Simulation summary

Measurements on ZnGeAs2 (I-42d) find a density of 5.32 g/cm³ (chalcopyrite). We ran r²SCAN+rVV10 on chalcopyrite ZnGeAs2 and found that its ρ_calc is 5.37 g/cc, its energy relative to the most stable decomposition products is -65 meV/atom and its cohesive energy per atom is 3.18 eV atom⁻¹.
We ran r²SCAN+rVV10 on (BF3)(PF3) in P212121 and found that its ρ_calc is 2.18 g/cc, its energy relative to the most stable decomposition products is 27 meV/atom and its cohesive energy per atom is 4.65 eV atom⁻¹.
Experimentally, CuNb2O6 (phase not stated) has a density of 5.6 g/cm³. When orthorhombic CuNb2O6 is calculated with r²SCAN+U, the ρ_calc is 5.63 g/cc and the energy relative to the most stable decomposition products is -3 meV/atom.
When Nb4ZnGa9 intermetallic in Cmmm is calculated with PBEsol, the ρ_calc is 7.57 g/cc, the energy relative to the most stable decomposition products is 72 meV/atom and the density of states at the Fermi energy is 0.42 per eV per atom.
When HfFe4P12 (hafnium iron phosphide) in Im-3 is calculated with r2SCAN, the ρ_calc is 5.60 g/cc, the energy relative to the most stable decomposition products is 86 meV/atom, the cohesive energy per atom is 4.29 eV atom⁻¹ and the density of states at the Fermi energy is 0.05 per eV per atom.
When Ge2Te3 in R-3m is calculated with rev-vdW-DF2, the ρ_calc is 6.44 g/cc, the energy relative to the most stable decomposition products is 49 meV/atom and the density of states at the Fermi energy is 0.60 per eV per atom.
When TiFe8Ru2Si9 in R-3m is calculated with PBEsol, the ρ_calc is 7.27 g/cc, the energy relative to the most stable decomposition products is 31 meV/atom and the density of states at the Fermi energy is 0.18 per eV per atom.
We ran r2SCAN on ThMgAsN in P4/nmm and found that its ρ_calc is 7.11 g/cc, its energy relative to the most stable decomposition products is -68 meV/atom and its cohesive energy per atom is 5.32 eV atom⁻¹.
We ran PBEsol on CdIn intermetallic in Pm-3m and found that its ρ_calc is 7.88 g/cc and its density of states at the Fermi energy is 0.44 per eV per atom.
We ran r2SCAN on ZrSnO4 (zirconium tin oxide) in Pmn2_1 and found that its ρ_calc is 6.07 g/cc and its cohesive energy per atom is 6.16 eV atom⁻¹.
When SrSnSe2 (strontium tin selenide) in C2/c is calculated with r²SCAN+rVV10, the ρ_calc is 5.10 g/cc and the cohesive energy per atom is 4.10 eV atom⁻¹.
When KHoS2 in R-3m is calculated with r²SCAN+rVV10, the ρ_calc is 4.43 g/cc and the energy relative to the most stable decomposition products is -215 meV/atom.
When MgCoCrO4 (magnesium cobalt chromium oxide) in Imma is calculated with r²SCAN+U, the ρ_calc is 4.75 g/cc and the energy relative to the most stable decomposition products is 12 meV/atom.
When Ba3Sn2O5S2 in P4/mmm is calculated with r²SCAN+rVV10, the ρ_calc is 6.17 g/cc, the energy relative to the most stable decomposition products is 28 meV/atom and the cohesive energy per atom is 5.19 eV atom⁻¹.
We ran r²SCAN+D4 on Bi2CdSe2S2 in R-3m and found that its ρ_calc is 6.90 g/cc and its energy relative to the most stable decomposition products is 17 meV/atom.
Measurements on Co2Al9 (P21/c) find a density of 3.572 g/cm³ (X-ray) and a cohesive energy of 3.88 eV per atom (derived from measured elemental cohesive energies and formation heat). When Co2Al9 intermetallic in P2_1/c is calculated with r2SCAN, the ρ_calc is 3.71 g/cc, the energy relative to the most stable decomposition products is -17 meV/atom, the cohesive energy per atom is 4.08 eV atom⁻¹ and the density of states at the Fermi energy is 0.23 per eV per atom.
We ran r²SCAN+rVV10 on InSi2P in Pmm2 and found that its ρ_calc is 3.72 g/cc, its energy relative to the most stable decomposition products is 55 meV/atom and its cohesive energy per atom is 4.08 eV atom⁻¹.
We ran r²SCAN+rVV10 on GeSb in C2/m and found that its ρ_calc is 5.73 g/cc, its energy relative to the most stable decomposition products is 53 meV/atom and its cohesive energy per atom is 3.38 eV atom⁻¹.
When Sr2Hf3O8 (strontium hafnium oxide) in C2/m is calculated with r2SCAN, the ρ_calc is 7.07 g/cc, the energy relative to the most stable decomposition products is 69 meV/atom and the cohesive energy per atom is 7.11 eV atom⁻¹.
We ran r2SCAN on Rb3Ag in P-3 and found that its ρ_calc is 2.11 g/cc and its cohesive energy per atom is 1.25 eV atom⁻¹.
We ran r2SCAN on Ti5Re8Cu in P4/mmm and found that its ρ_calc is 14.30 g/cc, its energy relative to the most stable decomposition products is 92 meV/atom, its cohesive energy per atom is 6.59 eV atom⁻¹ and its density of states at the Fermi energy is 0.63 per eV per atom.
We ran r²SCAN+rVV10 on CsW2(NO2)F14 in Pa-3 and found that its ρ_calc is 4.50 g/cc, its energy relative to the most stable decomposition products is 23 meV/atom and its cohesive energy per atom is 4.51 eV atom⁻¹.
We ran r2SCAN on RhSn intermetallic in P6/mmm and found that its ρ_calc is 9.49 g/cc, its energy relative to the most stable decomposition products is 18 meV/atom, its cohesive energy per atom is 4.82 eV atom⁻¹ and its density of states at the Fermi energy is 0.27 per eV per atom.
When ZrRhCuSn intermetallic in F-43m is calculated with r²SCAN+rVV10, the ρ_calc is 9.43 g/cc, the energy relative to the most stable decomposition products is 56 meV/atom and the cohesive energy per atom is 5.44 eV atom⁻¹.
We ran r²SCAN+rVV10 on zinc-blende GeSi in F-43m and found that its ρ_calc is 3.95 g/cc, its energy relative to the most stable decomposition products is 13 meV/atom and its cohesive energy per atom is 4.43 eV atom⁻¹.
We ran r2SCAN on Hf3C2N in P-3m1 and found that its ρ_calc is 12.99 g/cc, its energy relative to the most stable decomposition products is 15 meV/atom, its cohesive energy per atom is 7.93 eV atom⁻¹ and its density of states at the Fermi energy is 0.15 per eV per atom.
We ran r2SCAN on Cr2O4F in C2/c and found that its ρ_calc is 3.48 g/cc, its energy relative to the most stable decomposition products is 4 meV/atom and its cohesive energy per atom is 4.93 eV atom⁻¹.
We ran r2SCAN on Ag4Pd4Au2Po4Te7 in C2/m and found that its ρ_calc is 9.52 g/cc, its energy relative to the most stable decomposition products is 93 meV/atom, its cohesive energy per atom is 2.94 eV atom⁻¹ and its density of states at the Fermi energy is 0.58 per eV per atom.
When Zr4CN3 in P3m1 is calculated with r2SCAN, the ρ_calc is 7.05 g/cc, the energy relative to the most stable decomposition products is 42 meV/atom, the cohesive energy per atom is 7.30 eV atom⁻¹ and the density of states at the Fermi energy is 0.33 per eV per atom.
When ordered Ta0.5Nb0.5N in P-6m2 is calculated with r2SCAN, the ρ_calc is 11.79 g/cc, the cohesive energy per atom is 7.27 eV atom⁻¹ and the density of states at the Fermi energy is 0.165 per eV per atom.
Experimentally, NbH (phase not stated) has a density of 7.6 g/cm³. We ran r²SCAN+D4 on NbH (niobium hydride) in R-3m and found that its ρ_calc is 7.25 g/cc, its energy relative to the most stable decomposition products is 141 meV/atom and its density of states at the Fermi energy is 0.31 per eV per atom.
We ran r²SCAN+rVV10 on Pb2Se11 (lead selenide) in P1 and found that its ρ_calc is 5.68 g/cc, its energy relative to the most stable decomposition products is 38 meV/atom and its cohesive energy per atom is 2.93 eV atom⁻¹.